Simulation summary

Compound	Symmetry	Case	Theory	Heat of formation [eV/atom]	lab value
orthorhombic As<sub>2</sub>GeHf	Pmmn, #59	-	r²SCAN+rVV10	-0.55	-
cubic cobalt oxide CoO	Fm-3m, #225	-	r²SCAN+U	-1.23	CoO (cubic, Fm-3m): formation enthalpy = -239.3 kJ/mol (298 K)
ZrRuF8	P-1	-	r²SCAN+rVV10	-2.99	-
tetragonal iron germanide FeGe<sub>2</sub>	I4/mcm, #140	-	DFT-r2SCAN	0.10	-
In9C20F15	P1	no spin	r²SCAN+rVV10	-1.26	-
orthorhombic strontium nickel oxide Sr<sub>4</sub>NiO<sub>5</sub>	Immm, #71	-	r²SCAN+U	-2.66	-
Y2BiNiO6	Fmmm	-	r²SCAN+U+rVV10	-2.45	-
orthorhombic nickel tungsten oxide Ni<sub>2</sub>W<sub>2</sub>O<sub>9</sub>	Cmc2<sub>1</sub>, #36	-	r²SCAN+U	-1.57	-
monoclinic Cu<sub>2</sub>P<sub>4</sub>S<sub>11</sub>	C2, #5	-	DFT-r2SCAN	-0.25	-
half-Heusler GeInLi	-	-	DFT-r2SCAN	-0.33	-
ThOsTa2O3	Cmme	-	DFT-r2SCAN	-2.40	-
ErFe4Si2	Pnnm, #58	-	DFT-r2SCAN	-0.41	-
rhombohedral zirconium boride Zr<sub>7</sub>B<sub>3</sub>	R-3m, #166	-	DFT-r2SCAN	-0.30	-
orthorhombic copper tantalum fluoride CuTaF<sub>8</sub>	Immm, #71	-	r²SCAN+rVV10	-2.56	-
trigonal lithium manganese telluride LiMnTe<sub>2</sub>	P-31m, #162	-	DFT-r2SCAN	-0.68	-
tetragonal CrFe<sub>2</sub>MnMo<sub>4</sub>Pt<sub>8</sub>	P4/mmm, #123	-	DFT-r2SCAN	-0.39	-